Computed values

r2SCAN+rVV10 run on Si(111), with one H on each top Si atom, etch step Cl2(g) → Cl (on a further Si) + Cl (on a further Si), with the surface's Si-Si and Si-Si parted, and Si-H formed (the first reaction of Cl2 near the Ge-Si back bond of (*Si)GeCl3), 1.15 nm² cell (remark: this method missed its lab check on barriers; another bond may react more easily) finished: activation barrier relative to the adsorbed state = 0.65 eV, E_TS − E_separated reactants = 0.38 eV, E_a,rev = 1.21 eV, overall activation barrier (maximum energy increase from any state to a subsequent one) = 0.65 eV
ωB97M-V//r2SCAN+rVV10 with a CCSD(T) cluster correction run on OH-terminated a-SiO2, 4.1 OH/nm², etch step (*O)2Si(OH)2 + HF(g) + NH3(g) → (*O)2SiF(OH) + H2O(g) + NH3(g) (HF replacing OH, with NH3 as the proton's relay), at a site where one Si atom starts bonded to O at 1.60, O at 1.63, O at 1.64, O at 1.64 Å, 1.45 nm² cell (remark: r2SCAN+rVV10 missed its lab check on barriers; one patch of a glass that a learned potential made; one site of one small amorphous model; the surface is metastable, as it has a lower form) finished: activation barrier relative to the adsorbed state = 0.61 eV, E_TS − E_separated reactants = -0.94 eV, activation energy of the reverse reaction, measured from an intermediate = 0.20 eV, overall barrier including desorption (largest rise from any state to a later one) = 1.30 eV
ωB97M-V//r2SCAN+rVV10 run on Ge(111) capped by a monolayer of Br, one on each topmost Ge, etch step (*Ge)3GeBr + H2O(g) → (*Ge)3Ge(OH) + HBr(g) (H2O replacing Br), 1.25 nm² cell (remark: r2SCAN+rVV10 missed its lab check on barriers) finished: activation barrier relative to the adsorbed state = 1.39 eV, E_TS − E_separated reactants = 1.25 eV, barrier for the reverse step, starting from the adsorbed products = 0.81 eV, overall barrier including desorption (largest rise from any state to a later one) = 1.39 eV
RPBE//r2SCAN+rVV10 run on (0001) surface of β-Si3N4 covered with NH2 (6.0 nm⁻²) and NH (6.0 nm⁻²), reaction N-H* + In(NMe2)3 → N-In(NMe2)2* + HNMe2 (first ligand exchange), 1.50 nm² cell (remark: r2SCAN+rVV10 missed its lab check on barriers) finished: energy barrier relative to the adsorbed reactants = 0.50 eV, barrier height measured from the separated reactants = 0.68 eV, ΔE‡_rev (adsorbed products → TS) = 0.85 eV, overall energy barrier including desorption (largest rise from any state to a subsequent one) = 0.68 eV